First-principles data

| Crystal | Symmetry | Case | Functional | Remark | Net spin moment of the cell [μB] | Largest spin moment on one atom [μB] |
|---|---|---|---|---|---|---|
| In$_{7}$AlPAs$_{7}$ | Pmm2 | neutral In-on-As antisite ($\mathrm{In_{As}}$) (site 7 of 7), supercell size: 32 atoms | hybrid DFT (HSE06) | doubtful: a missing or small moment may come from starting with too little spin, or none | 0.000 | 0.000 |
| HfFe$_{2}$Ge | Fm$\bar{3}$m | neutral Hf vacancy ($\mathrm{V_{Hf}}$), supercell size: 32 atoms | DFT (r2SCAN) | doubtful: the moment doesn't fit the electron count, so bands are partly filled on this k-mesh | 26.69 | 2.595 |
| zirconium trisulphide (ZrS$_{3}$) | P2$_{1}$/m | In substituting for Zr ($\mathrm{In_{Zr}}$), 1 out of 8 | rVV10 | - | 1 | 0.137 |
| NaLaNiWO$_{6}$ | P2$_{1}$/m | neutral O vacancy ($\mathrm{V_{O}}$) (site 4 of 4), supercell size: 40 atoms | BEEF-vdW | - | 6 | 1.489 |